{"formula": "periodic (101) heterostructure of rutile-structured TiO2 and GeO2", "case": "alternating 2 and 2 cation planes, zero stress, space group P21/c, ideal rutile axes", "xc": "LDA", "remark": "the same calculation in r2SCAN+rVV10 missed its lab check; undoped rutile TiO2 comes out much too soft", "soft-mode frequency along the a axis [1/cm]": 265, "soft-mode frequency along the b axis [1/cm]": 149, "soft-mode wavenumber along c [1/cm]": 401, "soft-mode fraction of the ionic dielectric tensor component ε_ion,aa": 0.35, "soft-mode fraction of the ionic dielectric constant along b": 0.14, "ratio of the soft-mode dielectric strength to the ionic permittivity along c": 0.63}
{"formula": "Si-substituted perovskite BaZrO3 (1 Si on Zr sites per 8 formula units)", "case": "zero stress, P1, pseudocubic a ≤ b ≤ c", "xc": "PBEsol", "remark": "the same calculation in r2SCAN+rVV10 missed its lab check; functionals disagree on how polar it is; the cell is polar, so this may be a frozen ferroelectric's response; its symmetry isn't settled", "soft-mode frequency along the a axis [1/cm]": 54, "soft-mode frequency along the b axis [1/cm]": 107, "soft-mode wavenumber along c [1/cm]": 114, "soft-mode fraction of the ionic dielectric tensor component ε_ion,aa": 0.17, "soft-mode fraction of the ionic dielectric constant along b": 0.12, "ratio of the soft-mode dielectric strength to the ionic permittivity along c": 0.15}